Calculated properties

* Au₂Cu₃Zn₃ in Pmmm, no. 47, Cd at the Cu position (CdCu) (next to 4 Au, 4 Cu and 4 Zn), 1-in-12 replacement: r2SCAN+rVV10 ΔE_sub 0.25 eV
* Ba3Fe2ZnO9 in P-3m1, K substituting for Ba (site 1 of 2), 1 in 6: r²SCAN (remark: doubtful: two programs disagree under PBEsol) ΔE_sub 4.73 eV